{"formula": "Li2LaCeSe4", "sg": "P2/m", "xc": "r²SCAN+rVV10", "heat of formation [eV/atom]": -1.93}
{"formula": "MgRh6Zn", "sg": "C2/m", "xc": "DFT (r2SCAN)", "heat of formation [eV/atom]": -0.21}
{"formula": "TlCuNpTe3", "sg": "Cmcm", "xc": "r²SCAN+rVV10", "heat of formation [eV/atom]": -0.71}
{"formula": "AgCuF6", "sg": "R-3", "xc": "DFT (r2SCAN)", "heat of formation [eV/atom]": -1.41}
{"formula": "Y5Pd2In4", "sg": "Pbam", "xc": "DFT (r2SCAN)", "heat of formation [eV/atom]": -0.80}
{"formula": "Cr(SO4)2", "sg": "P1", "xc": "r²SCAN+U", "heat of formation [eV/atom]": -1.53}
{"formula": "LaPtGe", "sg": "Imm2", "xc": "DFT (r2SCAN)", "heat of formation [eV/atom]": -1.18}
{"formula": "Ca2CdSnCl8", "sg": "P2/m", "xc": "r²SCAN+rVV10", "heat of formation [eV/atom]": -2.03}